Calculated properties

gaseous MoOBr3, 10 Pa in 100 Pa of N2; unimolecular rate theory on PBE0-D3(BJ) (remark: the same calculation in ωB97M-V missed its lab check on main-group rates); upper bound on the total one-step unimolecular decomposition rate constant, as log10(k/s⁻¹), at 100 °C: -21.4; upper bound on the total one-step unimolecular decomposition rate constant, as log10(k/s⁻¹), at 200 °C: -13.9; upper bound on the total one-step unimolecular decomposition rate constant, as log10(k/s⁻¹), at 300 °C: -9.1; upper bound on the total one-step unimolecular decomposition rate constant, as log10(k/s⁻¹), at 400 °C: -5.9; temperature where the upper bound to the summed rate of one-step unimolecular decomposition pathways equals 0.01 s⁻¹: 590 °C
reaction Mo(N(CH3)2)2(NH2)* → Mo(N(CH3)2)2* + NH2* on Mo/N-terminated β-Mo2N(001); rev-vdW-DF2; Mo–N distance in the transition state, breaking bond: 2.51 Å; rigid-slab imaginary frequency at the first-order saddle point, given as a positive number: 255 cm⁻¹; net adsorbate charge at the transition state from Bader analysis: -0.79 e; ZPE correction to the forward barrier: -0.03 eV
clean Ru(0001), C atom (in C14H17Ru; bonded to 2 H and 2 C; one of 2 alike) of the adsorbed product of the step Ru(EtCp)2 → C14H17Ru* + H* (Ru(EtCp)2 dissociates at a C-H bond of an ethyl's CH3), coverage 0.99 per nm²; PBEsol ΔSCF on r²SCAN+rVV10 geometries (remark: not checked against measurements; the product may have lower forms; the hole is probably overscreened in this small cell; a charge-transfer final state, so the main line may lie higher); core-level C 1s binding-energy shift (relative to C bonded to 2 H and 2 C in gaseous Ru(EtCp)2, after adding the adsorbate-free surface's work function): 0.83 eV
amorphous InGaZnO4 of low density (5.24 g/cm³), Ga atom (bonded to 4 O at 1.79 to 1.86 Å), defect-free, quenched sample 3; r²SCAN with semicore states (remark: such values missed their lab check; a learned potential made the glass); nuclear quadrupole coupling constant C_Q of ⁷¹Ga: -17.5 MHz
amorphous Al2O3 with 7.2 OH per nm², reaction [C5H7O2]* + HfCl4 → Cl* + [C5H7O2]HfCl3* at a full inhibitor layer of acetylacetone (enol) (bound by Hacac + OH* → C5H7O2* + H2O; 3.6 per nm²), 1.11 nm² cell; r²SCAN+rVV10 (remark: not checked against measurements; a product has no bond to the surface, and might desorb; one patch of a glass that a learned potential made; the slab has a lower form); reaction energy from the separated reactants to the adsorbed products: -1.87 eV
the reaction Ta((CH3)3CNH)(NH3)* → Ta((CH3)3CNH)(NH2)* + H* on N-terminated ε-TaN(10-11); r²SCAN+rVV10//rev-vdW-DF2 (remark: the same calculation in rev-vdW-DF2 missed its lab check; the barrier may be too low, as DFT didn't follow the whole path); forward activation barrier from the adsorbed reactant: 0.52 eV
3C-SiC (space group F-43m), Mg on C's site, charge +4, Mg relaxed off the site, like an interstitial beside a vacancy, no free-carrier scattering; HSE06 (partly with r²SCAN force constants) + T-matrix and Boltzmann transport (remark: the same calculation in r2SCAN missed its lab check on dopants that give free carriers; the defect's scattering is probably a little low; may not be converged in the phonon mesh; from a small supercell, whose images affect the defect strongly); critical defect concentration for a 10% drop in κL at room temperature: 1.6e+18 cm^-3; critical defect concentration for a 50% drop in κL at room temperature: 3.4e+19 cm^-3
Al(CH3CH(CH2)CH3)(Me-amd) adsorbed on Al/Co-terminated CoAl(110), Me-amd: N,N'-dimethylacetamidinate; rev-vdW-DF2; net Bader charge of the adsorbate: 0.57 e; work function change upon adsorption at one adsorbate per 1.6 nm²: -0.83 eV; highest harmonic vibrational frequency of the adsorbate: 3039 cm⁻¹
LaRh2Ge2 (space group I4/mmm), r2SCAN structure; r²SCAN + Boltzmann transport with a constant mean free path (remark: not checked against measurements); [ρ(B) − ρ(0)]/ρ(0) (orbital, B ⊥ J, mean of three axes, Bλ = 100 T nm): 0.74 %; [ρ(B) − ρ(0)]/ρ(0) (orbital, B ⊥ J, mean of three axes, Bλ = 1000 T nm): 24 %; longitudinal orbital magnetoresistance Δρ/ρ at Bℓ = 100 T nm, averaged over three axes: 0.28 %; longitudinal orbital magnetoresistance Δρ/ρ at Bℓ = 1000 T nm, averaged over three axes: 11 %
splitting of SiCl2N(CH3)2* into N(CH3)2* and SiCl2* on the CoSi2(111) surface with silicon as the outermost layer; optB88-vdW//rev-vdW-DF2 (remark: not checked against measurements); reaction energy relative to isolated adsorbed species, without coadsorbate interactions: 0.43 eV
polar orthorhombic (Pca21) HfO2 with Al on 6.25% of the cation sites and compensating vacancies on 1.56% of the O sites, (001) film at -2% biaxial strain, one quasi-random Hf30Al2O63 cell, lowest unconstrained path found for polarization reversal in 32 formula units; HSE06 on r²SCAN+rVV10 geometries (remark: not checked against measurements; the path passes a structure below both polar states); energy barrier for polarization reversal: 38.8 meV per formula unit
Si(100)-(2×1), with one H on each dimer atom, then modified (H replaced by F: 5.1 per nm²), recoil ejection of SiF from the surface, kick along the outward normal to the group SiF as a whole, which has 3 Si-Si bonds to the surface and whose Si lies 1.52 Å below the highest atom, 1.18 nm² cell at 0 K; HSE06 on r²SCAN geometries (remark: the same calculation in r2SCAN missed its lab check on differences between elements' cohesive energies); unrelaxed removal energy of neutral SiF (all atoms fixed): 6.40 eV
bare RuAl(110), O atom (in Cl2MoO2; bonded to Mo, and to Al and 2 Ru of the surface) of reacted MoO2Cl2 (split into Cl2MoO (on Al and Ru) and O (on Al and Ru)), coverage 1.00 per nm²; r²SCAN ΔSCF on r²SCAN+rVV10 geometries (remark: not checked against measurements; other products may be lower); O 1s binding energy shift relative to O bonded to Mo in gas-phase MoO2Cl2 (work function of the adsorbate-free surface added): -3.57 eV; O 1s initial-state shift vs. Mo-bound O in MoO2Cl2(g), adsorbate-free surface work function added: -0.85 eV; core-hole screening part of the O 1s CLS relative to O bonded to Mo in an isolated MoO2Cl2 molecule, with the pre-adsorption surface work function added to the binding energy: -2.72 eV
aqueous-phase P–F hydrolysis of [PH(O)2–F]⁻ with H3O⁺ acting as the acid, 3 further explicit waters, etchant at 1 mol/L, associative path; DLPNO-CCSD(T)/CBS//B3LYP-D4 plus ωB97M-V/SMD solvation (remark: this method missed its lab check; in ωB97M-V/SMD it lies below a neighboring minimum, so is no barrier from that side; probably too high, as the hydronium must stay beside the bond); ΔG(separated reactants → TS2) at 25 °C (H transfer): 80.7 kJ mol⁻¹
single Na atom on suspended single-layer InSe with one V_Se in the top face, at the transition state for passing through; r²SCAN+rVV10; z − z_mid, with z_mid the mid-plane of the sheet: -1.95 Å; electrons lost by Na according to Bader charge analysis: 0.79 e; site-projected moment of Na (Hirshfeld scheme): 0.01 μB; net magnetic moment (spin): 1 μB; nearest-neighbour Na–Se distance: 2.56 Å; nearest-neighbour Na–In distance: 2.73 Å
an isolated pair of neutral O and Pd atoms, lowest electronic state found, head-on collision, by centre-of-mass energy; scalar-relativistic CCSD(T) (remark: not checked against measurements); distance of closest approach at 1000 eV: 0.4508 Å
amorphous SiO2 of ordinary density, built by bond switching, one N2 molecule, at one cell's bottleneck, in a ring of 8 Si and 8 O atoms, centred 2.03 Å from the nearest atom of the undisturbed glass, closest contact N to O 2.52 Å; PBE0-D3(BJ) on r²SCAN+rVV10 geometries (remark: the same calculation in r2SCAN+rVV10 missed its lab check on average over such films; the glass is a bond-switching model; the top is approximate, as no saddle converged); permeation activation energy EP (maximum along the most favorable pathway through the glass, measured from the free gas): 1.06 eV; diffusion activation energy ED (maximum along the most favourable pathway through the glass, measured from the most stable site): 1.33 eV
beta-trisilicon tetranitride, Ta replacing Si, in the growth that favours it most, with chemical potentials relative to the elements of -1.67 eV for Ta and -1.6 eV for Si; r²SCAN with HSE06 band edges (remark: an unsure finite-size correction; not checked against measurements); formation energy E_f of the defect with charge -4 for a Fermi level at the top of the valence band: 22.78 eV; formation energy E_f of the defect with charge -5 for a Fermi level at the top of the valence band: 28.97 eV
layered hexagonal (held flat) AlN with Zn on 8.33% of the cation sites and Si on 8.33% of the cation sites, clamped to the wurtzite phase's (0001) plane at -3% biaxial strain, one quasi-random Al40Zn4Si4N48 cell; r²SCAN+rVV10 (remark: not checked against measurements); energy difference from the wurtzite film, E − E_film(wurtzite): 690.7 meV per formula unit
the aqueous cleavage of the Si-O bond of Si(CH3)3-OSiH3 (a cluster model of a low-k organosilicate) by F⁻ with NH4⁺, 3 further explicit waters, etchant at 1 mol/L, its parts already together, associative path; r²SCAN-D4/SMD//B3LYP-D4 (remark: this method missed its lab check); Gibbs free energy barrier at 25 °C (largest rise from the reactants or any preceding minimum): 84.0 kJ mol⁻¹; log10(k_Eyring/s⁻¹) per bond at 25 °C with 1 mol/L pre-associated etchant: -1.9
the gas-phase dissociative electron attachment e⁻ + CuCp(C2H4) → Cu(C2H4)⁻ (as loosely held pieces) + Cp; ωB97M-V//ωB97X-D3(BJ) (remark: not checked against measurements); thermodynamic threshold (T = 0 K): 2.80 eV
clean Mo(110), reaction Mo(NtBu)2(NMe2)2 → Mo(NtBu)(NMe2)2* + NtBu* (Mo(NtBu)2(NMe2)2 = bis(tert-butylimido)bis(dimethylamido)molybdenum) at a full inhibitor layer of butanal (bound by butanal → C4H7O* + ½ H2; 5.9 per nm²), less one molecule per cell,, 1.54 nm² cell, gas at 10 Pa; transition-state theory on r²SCAN+rVV10 (remark: not checked against measurements; a structure isn't fully relaxed; a surface atom is drawn up, over an unknown barrier; from a constrained structure, not a true saddle; its electronic state is in doubt; with estimated vibrations); base-10 logarithm of the Arrhenius A factor for reaction from the adsorbed precursor state in s⁻¹ at 250 °C: 9.5; lg(k/s⁻¹) for the reaction starting from the adsorbed state, 250 °C: -52.7
AlN:Ca,Hf (16.7 and 16.7 cat%, respectively), layered hexagonal structure with the layers fixed flat, stress-free, one quasi-random Al32Ca8Hf8N48 cell; LDA (remark: not checked against measurements); lattice parameter a: 3.457 Å; cell length c: 4.335 Å
Ir(111)-(2×2) with 0.25 ML of O in fcc sites, surface Ir atom (bonded to 9 Ir, and to 2 C of the adsorbate; 1.1 Å below the adsorbate-free surface's top heavy atom; one of 2 alike) beside the adsorbed product of the step RuCp2 → Ru(C5H5)* + C5H5*, coverage 0.98 per nm²; r²SCAN ΔSCF on r²SCAN+rVV10 geometries (remark: its lab check passed, but had no case like this; the product may have lower forms); Ir 4f7/2 binding energy (referenced to the Fermi level, calibrated to one measured line): 60.58 eV; Ir 4f7/2 BE shift from the substrate signal: -0.23 eV; Ir 4f7/2 core-level shift excluding final-state screening, relative to the same line of the substrate: -0.43 eV; ΔBE_final(Ir 4f7/2) vs. substrate peak: 0.20 eV